{"formula": "Ag2CuAlF6", "sg": "C2/m, no. 12", "xc": "DFT-r2SCAN", "avg. Bader vol. (Ag) [Å3]": 18.0, "avg. Bader vol. (Cu) [Å3]": 13.7, "avg. Bader vol. (Al) [Å3]": 3.0, "avg. Bader vol. (F) [Å3]": 13.0}
{"formula": "Ca3IrO6", "sg": "R-3", "xc": "DFT-r2SCAN", "avg. Bader vol. (Ca) [Å3]": 12.0, "avg. Bader vol. (Ir) [Å3]": 10.7, "avg. Bader vol. (O) [Å3]": 15.2}
{"formula": "MnNiCuAl", "sg": "F-43m", "xc": "DFT-r2SCAN", "avg. Bader vol. (Mn) [Å3]": 11.2, "avg. Bader vol. (Ni) [Å3]": 16.1, "avg. Bader vol. (Cu) [Å3]": 15.0, "avg. Bader vol. (Al) [Å3]": 7.2}
{"formula": "Nb2PdSe4S2", "sg": "C2/m", "xc": "r2SCAN+rVV10", "avg. Bader vol. (Pd) [Å3]": 18.4, "avg. Bader vol. (Nb) [Å3]": 12.4, "avg. Bader vol. (Se) [Å3]": 25.5, "avg. Bader vol. (S) [Å3]": 23.9}
{"formula": "Mo4MnSi3", "sg": "I4/mcm, no. 140", "xc": "DFT-r2SCAN", "avg. Bader vol. (Mo) [Å3]": 14.5, "avg. Bader vol. (Mn) [Å3]": 10.9, "avg. Bader vol. (Si) [Å3]": 13.8}
{"formula": "GdYO3", "sg": "Pnma, no. 62", "xc": "DFT-r2SCAN", "avg. Bader vol. (Gd) [Å3]": 15.2, "avg. Bader vol. (Y) [Å3]": 12.1, "avg. Bader vol. (O) [Å3]": 14.8}
{"formula": "Am4OBr6", "sg": "P6_3mc, no. 186", "xc": "r2SCAN+rVV10", "avg. Bader vol. (Am) [Å3]": 22.9, "avg. Bader vol. (O) [Å3]": 13.5, "avg. Bader vol. (Br) [Å3]": 32.9}
{"formula": "CrNi5Zn4", "sg": "P4/mmm, no. 123", "xc": "DFT-r2SCAN", "avg. Bader vol. (Cr) [Å3]": 10.8, "avg. Bader vol. (Ni) [Å3]": 12.2, "avg. Bader vol. (Zn) [Å3]": 11.1}